* aminated monoclinic HfO2(001) slab with 3.8 NH2 and 3.8 OH per nm², both in bridge sites, surface Hf atom (bonded to 5 O and N, and to O of the adsorbate; 1.2 Å below the adsorbate-free surface's top heavy atom) beside reacted acetic acid (split into C2H3O2 (on Hf) and H (on N)), 0.95 nm⁻² coverage: r2SCAN+rVV10 (remark: the surface is metastable, as it has a lower form; other products may be lower) minimum bond distance r_min(Hf–O) 2.00 Å, longest Hf–O bond length 2.25 Å, r(Hf-N) 2.37 Å, surface–adsorbate Hf–O bond length 2.24 Å